Calculated properties

scalar-relativistic PBE0 run on pair of neutral Be and Sc atoms in vacuum, lowest-lying state found, measured from the free-atom dissociation limit (remark: not checked against measurements) finished: interaction energy (0.07 Å apart) = 10723.1 eV, interaction energy (0.1 Å apart) = 6350.9 eV, interaction energy (0.125 Å apart) = 4478.3 eV, interaction energy (0.15 Å apart) = 3325.4 eV, interaction energy (0.2 Å apart) = 2010.8 eV, interaction energy (0.25 Å apart) = 1294.1 eV
scalar-relativistic MP2 run on pair of neutral C and La atoms in vacuum, lowest-lying state found, measured from the free-atom dissociation limit (remark: not checked against measurements) finished: interaction energy (1.2 Å apart) = 18.47 eV, interaction energy (1.3 Å apart) = 8.910 eV, interaction energy (1.4 Å apart) = 2.998 eV, interaction energy (1.5 Å apart) = -0.626 eV, interaction energy (1.6 Å apart) = -2.795 eV
scalar-relativistic PBE0 run on an isolated pair of neutral Mn and Sr atoms, lowest electronic state found, relative to the separate atoms (remark: not checked against measurements) finished: interaction energy (1.2 Å apart) = 45.50 eV, interaction energy (1.3 Å apart) = 29.48 eV, interaction energy (1.4 Å apart) = 19.39 eV, interaction energy (1.5 Å apart) = 12.99 eV, interaction energy (1.6 Å apart) = 8.695 eV, interaction energy (1.8 Å apart) = 4.389 eV
scalar-relativistic PBE0 run on pair of neutral H and Ar atoms in vacuum, lowest-lying state found, measured from the free-atom dissociation limit (remark: not checked against measurements) finished: interaction energy (0.6 Å apart) = 40.02 eV, interaction energy (0.7 Å apart) = 23.80 eV, interaction energy (0.8 Å apart) = 14.78 eV, interaction energy (0.9 Å apart) = 9.706 eV, interaction energy (1 Å apart) = 6.722 eV, interaction energy (1.1 Å apart) = 4.860 eV
scalar-relativistic CCSD(T) run on pair of neutral Al and K atoms in vacuum, lowest-lying state found, measured from the free-atom dissociation limit (remark: not checked against measurements) finished: interaction energy (1.5 Å apart) = 12.79 eV, interaction energy (1.6 Å apart) = 9.292 eV, interaction energy (1.8 Å apart) = 5.125 eV, interaction energy (2 Å apart) = 2.851 eV, interaction energy (2.2 Å apart) = 1.494 eV, interaction energy (2.4 Å apart) = 0.680 eV
scalar-relativistic Hartree-Fock run on pair of neutral Al and Zr atoms in vacuum, lowest-lying state found, measured from the free-atom dissociation limit (remark: not checked against measurements) finished: interaction energy (0.2 Å apart) = 9737.4 eV, interaction energy (0.25 Å apart) = 6006.5 eV, interaction energy (0.3 Å apart) = 3912.9 eV, interaction energy (0.35 Å apart) = 2688.2 eV, interaction energy (0.4 Å apart) = 1933.7 eV, interaction energy (0.45 Å apart) = 1431.1 eV
scalar-relativistic r2SCAN run on an isolated pair of neutral N and Cl atoms, lowest electronic state found, relative to the separate atoms (remark: not checked against measurements) finished: interaction energy (0.35 Å apart) = 820.3 eV, interaction energy (0.4 Å apart) = 585.7 eV, interaction energy (0.45 Å apart) = 433.0 eV, interaction energy (0.5 Å apart) = 330.4 eV, interaction energy (0.6 Å apart) = 205.0 eV, interaction energy (0.7 Å apart) = 122.1 eV
scalar-relativistic r2SCAN run on pair of neutral Br and Ir atoms in vacuum, lowest-lying state found, measured from the free-atom dissociation limit (remark: not checked against measurements) finished: interaction energy (0.8 Å apart) = 562.6 eV, interaction energy (0.9 Å apart) = 346.7 eV, interaction energy (1 Å apart) = 215.7 eV
scalar-relativistic r2SCAN run on an isolated pair of neutral He and Te atoms, lowest electronic state found, relative to the separate atoms (remark: not checked against measurements) finished: interaction energy (0.1 Å apart) = 6964.6 eV, interaction energy (0.125 Å apart) = 4812.9 eV, interaction energy (0.15 Å apart) = 3515.1 eV, interaction energy (0.2 Å apart) = 2099.5 eV, interaction energy (0.25 Å apart) = 1355.1 eV, interaction energy (0.3 Å apart) = 906.0 eV
scalar-relativistic LDA run on an isolated pair of neutral Sc and Br atoms, lowest electronic state found, relative to the separate atoms (remark: not checked against measurements) finished: interaction energy (1.2 Å apart) = 51.91 eV, interaction energy (1.3 Å apart) = 33.83 eV, interaction energy (1.4 Å apart) = 20.99 eV, interaction energy (1.5 Å apart) = 12.22 eV, interaction energy (1.6 Å apart) = 6.185 eV, interaction energy (1.8 Å apart) = -0.747 eV
scalar-relativistic ωB97M-V run on pair of neutral He and Br atoms in vacuum, lowest-lying state found, measured from the free-atom dissociation limit (remark: not checked against measurements) finished: interaction energy (1.3 Å apart) = 6.030 eV, interaction energy (1.4 Å apart) = 4.284 eV, interaction energy (1.5 Å apart) = 3.040 eV, interaction energy (1.6 Å apart) = 2.152 eV, interaction energy (1.8 Å apart) = 1.064 eV, interaction energy (2 Å apart) = 0.510 eV
scalar-relativistic LDA run on pair of neutral Fe and Br atoms in vacuum, lowest-lying state found, measured from the free-atom dissociation limit (remark: not checked against measurements) finished: interaction energy (0.25 Å apart) = 9408.0 eV, interaction energy (0.3 Å apart) = 6182.0 eV, interaction energy (0.35 Å apart) = 4174.1 eV, interaction energy (0.4 Å apart) = 2833.3 eV, interaction energy (0.45 Å apart) = 1994.3 eV, interaction energy (0.5 Å apart) = 1452.8 eV
scalar-relativistic r2SCAN run on pair of neutral Cr and Ru atoms in vacuum, lowest-lying state found, measured from the free-atom dissociation limit (remark: not checked against measurements) finished: interaction energy (1.2 Å apart) = 32.44 eV, interaction energy (1.3 Å apart) = 17.13 eV, interaction energy (1.4 Å apart) = 8.060 eV, interaction energy (1.5 Å apart) = 2.963 eV, interaction energy (1.6 Å apart) = 0.285 eV, interaction energy (1.8 Å apart) = -1.397 eV
scalar-relativistic CCSD(T) run on an isolated pair of neutral S and Re atoms, lowest electronic state found, relative to the separate atoms (remark: not checked against measurements) finished: interaction energy (0.9 Å apart) = 202.6 eV
scalar-relativistic ωB97M-V run on pair of neutral Sb and Hg atoms in vacuum, lowest-lying state found, measured from the free-atom dissociation limit (remark: not checked against measurements) finished: interaction energy (0.4 Å apart) = 8793.7 eV, interaction energy (0.45 Å apart) = 6149.7 eV, interaction energy (0.5 Å apart) = 4456.7 eV, interaction energy (0.6 Å apart) = 2508.2 eV, interaction energy (0.7 Å apart) = 1455.4 eV, interaction energy (0.8 Å apart) = 871.8 eV
scalar-relativistic CCSD(T) run on pair of neutral Te and Xe atoms in vacuum, lowest-lying state found, measured from the free-atom dissociation limit (remark: not checked against measurements) finished: interaction energy (2.4 Å apart) = 2.001 eV, interaction energy (2.6 Å apart) = 1.150 eV, interaction energy (2.8 Å apart) = 0.866 eV, interaction energy (3 Å apart) = 0.594 eV, interaction energy (3.25 Å apart) = 0.250 eV, interaction energy (3.5 Å apart) = 0.091 eV
scalar-relativistic CCSD(T) run on pair of neutral Cr and Ga atoms in vacuum, lowest-lying state found, measured from the free-atom dissociation limit (remark: not checked against measurements) finished: interaction energy (1.3 Å apart) = 25.78 eV, interaction energy (1.4 Å apart) = 16.76 eV, interaction energy (1.5 Å apart) = 10.99 eV, interaction energy (1.6 Å apart) = 7.244 eV, interaction energy (1.8 Å apart) = 2.720 eV, interaction energy (2 Å apart) = 0.576 eV
scalar-relativistic Hartree-Fock run on an isolated pair of neutral Ni and Bi atoms, lowest electronic state found, relative to the separate atoms (remark: not checked against measurements; lacks spin-orbit coupling, which matters here) finished: interaction energy (1.6 Å apart) = 16.81 eV, interaction energy (1.8 Å apart) = 7.806 eV, interaction energy (2 Å apart) = 3.882 eV, interaction energy (2.2 Å apart) = 2.044 eV
scalar-relativistic LDA run on pair of neutral Na and Ti atoms in vacuum, lowest-lying state found, measured from the free-atom dissociation limit (remark: not checked against measurements) finished: interaction energy (0.4 Å apart) = 1064.1 eV, interaction energy (0.45 Å apart) = 758.9 eV, interaction energy (0.5 Å apart) = 549.6 eV, interaction energy (0.6 Å apart) = 307.1 eV, interaction energy (0.7 Å apart) = 187.0 eV, interaction energy (0.8 Å apart) = 122.4 eV
scalar-relativistic MP2 run on pair of neutral C and Ag atoms in vacuum, lowest-lying state found, measured from the free-atom dissociation limit (remark: not checked against measurements) finished: interaction energy (1 Å apart) = 37.01 eV, interaction energy (1.1 Å apart) = 21.99 eV, interaction energy (1.2 Å apart) = 12.70 eV, interaction energy (1.3 Å apart) = 6.835 eV, interaction energy (1.4 Å apart) = 3.187 eV, interaction energy (1.5 Å apart) = 0.986 eV
scalar-relativistic Hartree-Fock run on pair of neutral F and Cd atoms in vacuum, lowest-lying state found, measured from the free-atom dissociation limit (remark: not checked against measurements) finished: interaction energy (1.8 Å apart) = -1.177 eV
scalar-relativistic ωB97M-V run on isolated Rb⁰–Rb⁰ atom pair, lowest-lying state found, measured from the free-atom dissociation limit (remark: not checked against measurements) finished: interaction energy (3.5 Å apart) = -0.411 eV
scalar-relativistic MP2 run on pair of neutral Be and Pt atoms in vacuum, lowest-lying state found, measured from the free-atom dissociation limit (remark: not checked against measurements; lacks spin-orbit coupling, which matters here) finished: interaction energy (1.3 Å apart) = 4.217 eV, interaction energy (1.4 Å apart) = 0.478 eV, interaction energy (1.5 Å apart) = -1.827 eV, interaction energy (1.6 Å apart) = -3.174 eV
scalar-relativistic ωB97M-V run on pair of neutral Ca and Y atoms in vacuum, lowest-lying state found, measured from the free-atom dissociation limit (remark: not checked against measurements) finished: interaction energy (2 Å apart) = 4.184 eV, interaction energy (2.2 Å apart) = 2.508 eV, interaction energy (2.4 Å apart) = 1.549 eV, interaction energy (2.6 Å apart) = 0.904 eV, interaction energy (2.8 Å apart) = 0.530 eV
scalar-relativistic MP2 run on pair of neutral Be and Rb atoms in vacuum, lowest-lying state found, measured from the free-atom dissociation limit (remark: not checked against measurements) finished: interaction energy (2.4 Å apart) = 1.216 eV, interaction energy (2.6 Å apart) = 0.822 eV, interaction energy (2.8 Å apart) = 0.465 eV, interaction energy (3 Å apart) = 0.237 eV
scalar-relativistic ωB97M-V run on pair of neutral H and Ne atoms in vacuum, lowest-lying state found, measured from the free-atom dissociation limit (remark: not checked against measurements) finished: interaction energy (0.05 Å apart) = 2137.4 eV, interaction energy (0.07 Å apart) = 1381.3 eV, interaction energy (0.1 Å apart) = 843.0 eV, interaction energy (0.125 Å apart) = 604.0 eV, interaction energy (0.15 Å apart) = 450.4 eV, interaction energy (0.2 Å apart) = 268.1 eV
scalar-relativistic r2SCAN run on an isolated pair of neutral V and Ni atoms, lowest electronic state found, relative to the separate atoms (remark: not checked against measurements) finished: interaction energy (0.5 Å apart) = 1099.8 eV, interaction energy (0.6 Å apart) = 559.8 eV, interaction energy (0.7 Å apart) = 304.7 eV
scalar-relativistic MP2 run on pair of neutral H and Kr atoms in vacuum, lowest-lying state found, measured from the free-atom dissociation limit (remark: not checked against measurements) finished: interaction energy (0.6 Å apart) = 57.85 eV, interaction energy (0.7 Å apart) = 35.33 eV, interaction energy (0.8 Å apart) = 22.02 eV, interaction energy (0.9 Å apart) = 14.19 eV, interaction energy (1 Å apart) = 9.591 eV, interaction energy (1.1 Å apart) = 6.825 eV
scalar-relativistic r2SCAN run on pair of neutral Ag and Re atoms in vacuum, lowest-lying state found, measured from the free-atom dissociation limit (remark: not checked against measurements; lacks spin-orbit coupling, which matters here) finished: interaction energy (1.1 Å apart) = 159.0 eV, interaction energy (1.2 Å apart) = 101.0 eV, interaction energy (1.3 Å apart) = 64.99 eV, interaction energy (1.4 Å apart) = 42.27 eV, interaction energy (1.5 Å apart) = 27.24 eV, interaction energy (1.6 Å apart) = 17.53 eV
scalar-relativistic LDA run on pair of neutral Cl and W atoms in vacuum, lowest-lying state found, measured from the free-atom dissociation limit (remark: not checked against measurements; lacks spin-orbit coupling, which matters here) finished: interaction energy (1.6 Å apart) = 3.693 eV, interaction energy (1.8 Å apart) = -2.162 eV, interaction energy (2 Å apart) = -4.311 eV
scalar-relativistic ωB97M-V run on pair of neutral Ru and Os atoms in vacuum, lowest-lying state found, measured from the free-atom dissociation limit (remark: not checked against measurements) finished: interaction energy (0.9 Å apart) = 391.7 eV, interaction energy (1 Å apart) = 232.8 eV
scalar-relativistic Hartree-Fock run on an isolated pair of neutral Cl and Br atoms, lowest electronic state found, relative to the separate atoms (remark: not checked against measurements) finished: interaction energy (0.5 Å apart) = 1175.9 eV, interaction energy (0.6 Å apart) = 653.9 eV, interaction energy (0.7 Å apart) = 398.3 eV, interaction energy (0.8 Å apart) = 260.3 eV, interaction energy (0.9 Å apart) = 174.0 eV, interaction energy (1 Å apart) = 116.0 eV